Calculated properties

Q: What does HSE06 give for MgZn₃Hf₄N₈ [C2]?
A: The cell volume per atom is 13.6 Å^3/atom.